First-principles data

TiSi2 (space group Cmcm), interstitial I, I takes a site of Si and pushes that atom out, under 1 bar of I2, if no compound forms by RPBE on rescaled r2SCAN geometries (remark: not checked against measurements; the lowest interstitial has a host atom off its site, which may take a high barrier to reach; the small cell strains the interstitial, raising its energy) -> base-10 logarithm of the solid solubility of iodine at 100 °C in atoms per matrix atom -120.4, base-10 logarithm of the solid solubility of iodine at 400 °C in atoms per matrix atom -69.0, base-10 logarithm of the solid solubility of iodine at 800 °C in atoms per matrix atom -45.1
β-Si3N4 (space group P63/m), Pd substitutional on Si, charge -2, spin 1, about Cs symmetry, nucleus: Si with 4 N at 1.66 to 1.75 Å, 3.19 Å from the atom with the most spin, mean of 2 alike by HSE06 (remark: the isotropic part lacks core polarization) -> ²⁹Si A-tensor principal component of least magnitude 2.93 MHz, median-magnitude eigenvalue of A(²⁹Si) 4.54 MHz, ²⁹Si principal hyperfine coupling constant of largest magnitude 5.29 MHz
gaseous SnF2I, name: difluoroiodotin by binary-encounter-Bethe (BEB) theory on G0W0 levels//ωB97X-D3(BJ) (remark: not checked against measurements) -> Maxwellian-averaged ionization rate coefficient at an electron temperature of 2 eV 2.9e-16 m³/s, Maxwellian-averaged ionization rate coefficient at an electron temperature of 3 eV 2.4e-15 m³/s, Maxwellian-averaged ionization rate coefficient at an electron temperature of 5 eV 1.6e-14 m³/s, Maxwellian-averaged ionization rate coefficient at an electron temperature of 10 eV 7.8e-14 m³/s
Si–N bond-breaking reaction between HF2⁻ and a cluster mimicking silicon nitride (Si(NH2)3-NH2) under aqueous conditions, plus 4 explicit H2O, etchant conc. 1 M, proceeding associatively on a path other than the lowest found by LC-ωPBE-D3(BJ)/SMD//B3LYP-D4 (remark: this method missed its lab check; ωB97M-V's Si-N barriers are far below those from measured etch rates) -> maximum Gibbs energy rise from the reactants or any minimum to a later transition state at 25 °C 31.5 kJ/mol
diamond-cubic Ge, substitutional vanadium, lowest-energy structure taken separately for each charge by DD-r2SCAN -> relaxation volume of the defect with charge -1, electron chemical potential at the VBM 5.0 Å³, defect relaxation volume in charge state -1 at E_F = E_CBM -2.7 Å³, formation energy shift per percent of tensile biaxial (001) strain, q = -1, at E_F = E_V -30 meV/%, slope of defect formation energy vs. tensile strain, uniaxial stress along [110], charge -1, Fermi level at the valence band edge -15 meV/%
β-Ga2O3 (space group C2/m), vacancy of O next to a vacancy of O, charge +1, spin 1/2, on the O site with 3 Ga at a mean 1.91 Å and the O site with 3 Ga at a mean 1.87 Å, about C1 symmetry, nucleus: Ga with 5 O at 1.91 to 2.04 Å, 3.34 Å from the atom with the most spin by PBEsol on HSE06 geometries (remark: this charge is never the stable one; the isotropic part lacks core polarization) -> ⁶⁹Ga isotropic hyperfine coupling 295 MHz, anisotropic part (A∥ − a_iso)/2 of the ⁶⁹Ga hyperfine interaction 13.3 MHz
bare m-HfO2(001) surface, ordered monolayer of the phosphonic acid C11H26NO3P (R-PO(OH)2 → RPO3H* + H*, R = 11-aminoundecyl, H* on a surface anion) by optB88-vdW on rev-vdW-DF2 geometries (remark: this kind of calculation missed its lab check; at one density or more, protons moved, so the layer isn't quite the equation's product; at one density or more, includes a rearrangement of the surface) -> energetically most favourable coverage on a per-molecule basis, of 2.53 and 3.79 2.53 molecules/nm²
cubic Y2O3 (space group Ia-3), Si substitutional on Y, charge 0, spin 1/2, on the Y site with 6 O at a mean 2.28 Å, about C1 symmetry, nucleus: Y with 6 O at 2.20 to 2.65 Å, with the most spin by PBEsol on HSE06 geometries (remark: this charge is never the stable one) -> Voronoi spin population of the atom 0.211 electrons